Computed values

trigonal Ag2Cu3In intermetallic in P3m1, Zn_Ag center (site 3 of 4), 1-in-16 replacement
functional: DFT-PBEsol
lattice parameter along the a axis: 2.850 Å
unit-cell parameter c: 25.86 Å
mean dopant–neighbour distance over the 12 closest atoms: 2.777 Å
relative change in mean atomic volume: -0.201 %

PbCdSn2Te4 in C2/m, (010) surface, 11.1 Å film
functional: DFT-r2SCAN
mean nearest-neighbour (NN) spacing: 2.932 Å
slab thickness d between the centres of the outermost atoms: 9.257 Å
minimum atomic pair distance r_min: 2.756 Å

tetragonal Co2ScBSi in I4mm, (100) surface, 3.6 Å thick film
functional: vdW-DF2
workfunction: 3.89 eV

ilmenite SnCdO3 in R-3, Fe_Sn center, 1-in-8 replacement
functional: PBEsol+SOC
total spin moment per cell: 2.079 μB
highest spin magnetic moment among all atomic sites: 1.834 μB
largest magnitude of the atomic orbital moment μL: 0.005 μB

tetragonal CrMn2Ga intermetallic in P4/mmm, (110) surface, 6.0 Å thick film
functional: DFT-r2SCAN
remark: doubtful
magnetic moment: 2.42 μB/atom

rhombohedral technetium chloride (TcCl3) in R-3m, Te_Cl center (site 2 of 3), 1-in-18 replacement
functional: DFT-HSE06
remark: doubtful: the cells may be in different spin or electronic states, so their differences needn't come from the stated change
calculated widest DOS gap near the Fermi level EF: 1.145 eV
calculated HOMO-LUMO gap: 1.145 eV

tetragonal strontium platinum palladium silicide (Sr2Pt3PdSi4) in P-4m2, Pd_Si× center (site 1 of 3), 30-atom supercell
functional: HISS
density of states within about 0.4 eV of the Fermi energy: 0.395 states/eV per atom

monoclinic Mo5Ag intermetallic in P2/m, (100) surface, 8.0 Å thick film
functional: HISS
calculated E_gap: 0.00 eV

tetragonal Ta8Ir intermetallic in I4/mmm
functional: DFT-PBEsol
calculated E_gap: 0.00 eV

monoclinic Ru2Ir3Co2 intermetallic in C2/m
functional: DFT-r2SCAN
V/N: 13.2 Å³/atom

NaInGe in F-43m, Mg substituting for Na, 1 in 8
functional: DFT (LDA)
remark: doubtful: it includes the strain energy of another functional's geometry
ΔE_sub: 0.44 eV

Na4UO5 in I4/m, (001) surface, 9.2 Å film
functional: N12
ionization energy: 3.92 eV

tetragonal PtPb2 intermetallic in I4/mcm, (100) surface, 10.5 Å thick film
functional: r²SCAN+SOC
surface formation energy: 0.26 J/m2

tetragonal Rh5Ni4 intermetallic in I4/mmm
functional: PBEsol+DMFT
largest persistent d-electron local moment in the paramagnet: 0.237 μB
largest instantaneous d-shell magnetic moment: 1.291 μB
effective mass enhancement: 1.561

rhombohedral hafnium tin platinum selenide (HfSnPtSe6) in R3, two-dimensional (2D) nanosheet, 3-layer
functional: optB86b-vdW
ionization energy: 5.87 eV

trigonal Zn2SeTe in P3m1, Sb_Zn center (next to 1 Se and 3 Te), 1-in-18 replacement
functional: TASK
calculated widest DOS gap near the Fermi level EF: 1.523 eV
calculated HOMO-LUMO gap: 0.000 eV
experiment: undoped ZnSe0.5Te0.5 (alloy, F-43m): band gap 2.3 eV